DFT results

otherwise clean Si(001)-2×1 under −1.5% in-plane strain, reaction SiH2Cl* → SiH2* + Cl* (decomposition of an adsorbed fragment; the group's Cl moves to a surface Si atom that is three or more bonds from its site, and its Si atom bonds to a surface Si atom that is two bonds from its site) at the two atoms of one dimer (Si-SiH2Cl and Si-Cl), in-plane supercell area 2.29 nm²; r²SCAN+rVV10 (remark: a state with two lone dangling bonds may have a lower, spin-polarized form); interatomic distance of the newly created Cl-Si bond in the reaction product 2.08 angstrom; Si–Si distance for the bond formed in the reaction, in the product 2.40 angstrom
amorphous SiO$_{2}$ with 4.1 OH/nm², reaction WCl5 → WCl4* + Cl*, in-plane cell area 1.45 nm²; r²SCAN+rVV10 (remark: one patch of a glass that a learned potential made; the slab has a lower form); interatomic distance across the newly formed Cl–Si bond in the relaxed product 2.06 angstrom
otherwise clean Si$_{0.5}$Ge$_{0.5}$(001)-2×1 with its in-plane lattice constant fixed to that of Si (strain −2.0%), reaction BCl2* → BCl* + Cl* (decomposition of an adsorbed fragment; the group's Cl moves to a surface Si atom that is two bonds from its site, and its B atom bonds to a surface Ge atom that is two bonds from its site) at the two atoms of one dimer (Si-BCl2 and Si-Cl), in-plane supercell area 2.36 nm²; r²SCAN+rVV10 (remark: a state with two lone dangling bonds may have a lower, spin-polarized form; one random arrangement of the alloy); interatomic distance of the newly created Cl-Si bond in the reaction product 2.09 angstrom; interatomic distance of the newly created B-Ge bond in the reaction product 2.14 angstrom